BaScAlB2O7 [R3] | PBEsol (remark: doubtful) | hole mass (harmonic mean over directions) 5.792 m_e
BiSbTe3 [Cm], two-dimensional crystal, 1 layer thick | PBE+D3(BJ) | hole mass (harmonic mean over directions) 0.438 m_e
AuRbCl3 [C2/m] | revTPSS | hole mass (harmonic mean over directions) 0.569 m_e
GaScO3 [R32] | PBEsol (remark: doubtful) | hole mass (harmonic mean over directions) 1.377 m_e